Simulation summary

orthorhombic BeCd2Zn2S5 [Imm2]
functional: PBEsol
orientationally averaged effective hole mass (harmonic average): 0.376 mₑ
VRH shear modulus G: 28.58 GPa
Hill-averaged Young's modulus: 75.94 GPa
Hill-averaged Poisson ratio: 0.329
isotropic aggregate VP: 5.083 km/s

hexagonal YCuGe [P63mc]
functional: r2SCAN
remark: doubtful
K0: 96 GPa